DFT results

PtCu2Al3 [P-3m1] by DFT-r2SCAN => density of states within about 0.2 eV of the Fermi level 0.210 states/eV per atom
GeP [R-3m] by r2SCAN+rVV10 => density of states within about 0.2 eV of the Fermi level 0.033 states/eV per atom